* Ca2MgSe3 (P-3m1), on the lattice of Ca2MgS3: evGW0@PBEsol theoretical energy band gap 3.4 eV